Calculated properties

r2SCAN predicts that Bi₃ZnTi₅ (P6₃/mcm, No. 193) has a nearest neighbours (Ti–Zn) of 2.63 Å, a nearest neighbours (Ti–Ti) of 2.81 Å and a nearest neighbours (Ti–Bi) of 2.85 Å.
r2SCAN predicts that MnTiSe3 (C2/m) has a nearest neighbours (Ti–Se) of 2.56 Å and a nearest neighbours (Mn–Se) of 2.61 Å.
r2SCAN predicts that PdMgYb₄ (F4̄3m, No. 216) has a nearest neighbours (Yb–Pd) of 2.88 Å, a nearest neighbours (Mg–Mg) of 3.13 Å and a nearest neighbours (Yb–Mg) of 3.40 Å.
r2SCAN gives Sc2Ir12Si7 (P-6) a nearest neighbours (Ir–Si) of 2.28 Å and a nearest neighbours (Sc–Si) of 2.99 Å.
r2SCAN+rVV10 gives NH4NbO(C2O4)2·4H2O (P21/m) a nearest neighbours (H–O) of 0.97 Å, a nearest neighbours (N–H) of 1.02 Å, a nearest neighbours (C–O) of 1.22 Å and a nearest neighbours (Nb–O) of 1.71 Å.
r2SCAN predicts that Au₁₂Cu₃V (P4/mmm, No. 123) has a nearest neighbours (Cu–Au) of 2.82 Å, a nearest neighbours (Au–Au) of 2.83 Å and a nearest neighbours (V–Au) of 2.86 Å.
r2SCAN predicts that IrK₂H₂F₈ (P2₁/c, No. 14) has a nearest neighbours (H–F) of 0.97 Å, a nearest neighbours (Ir–F) of 1.92 Å and a nearest neighbours (K–F) of 2.66 Å.
r2SCAN predicts that ScCaB₁₂ (P4/mmm, No. 123) has a nearest neighbours (B–B) of 1.62 Å, a nearest neighbours (Sc–B) of 2.99 Å and a nearest neighbours (Ca–B) of 3.01 Å.
r2SCAN+rVV10 predicts that HgNa₆Te₄ (Imm2, No. 44) has a nearest neighbours (Hg–Te) of 2.73 Å and a nearest neighbours (Na–Te) of 2.97 Å.
r2SCAN+rVV10 predicts that Sn₃Fr₂Te₅ (C2/m, No. 12) has a nearest neighbours (Sn–Te) of 2.83 Å and a nearest neighbours (Fr–Te) of 3.85 Å.
r2SCAN+U gives NaPb2PuO6 (R3) a nearest neighbours (Pu–O) of 2.00 Å, a nearest neighbours (Na–O) of 2.32 Å and a nearest neighbours (Pb–O) of 2.52 Å.
r2SCAN+rVV10 predicts that RbSb2Te4 (P-1) has a nearest neighbours (Sb–Te) of 2.81 Å, a nearest neighbours (Te–Te) of 2.82 Å and a nearest neighbours (Rb–Te) of 3.64 Å.
r2SCAN+rVV10 predicts that C₄₀H₂₄F₄N₂O₈Rh₂ (P1̄, No. 2) has a nearest neighbours (H–C) of 1.08 Å, a nearest neighbours (C–O) of 1.27 Å, a nearest neighbours (C–F) of 1.34 Å, a nearest neighbours (N–C) of 1.35 Å, a nearest neighbours (C–C) of 1.37 Å and a nearest neighbours (Rh–O) of 2.03 Å.
r2SCAN gives BiGaAu₂ (R3̄m, No. 166) a nearest neighbours (Au–Ga) of 2.63 Å and a nearest neighbours (Au–Bi) of 3.02 Å.
r2SCAN+rVV10 predicts that LiCs₂SbBr₆ (Fm3̄m, No. 225) has a nearest neighbours (Li–Br) of 2.71 Å, a nearest neighbours (Sb–Br) of 2.79 Å and a nearest neighbours (Cs–Br) of 3.88 Å.
r2SCAN predicts that OsFeRbP₂ (I4̄m2, No. 119) has a nearest neighbours (Fe–P) of 2.31 Å, a nearest neighbours (Os–P) of 2.31 Å and a nearest neighbours (Rb–P) of 3.49 Å.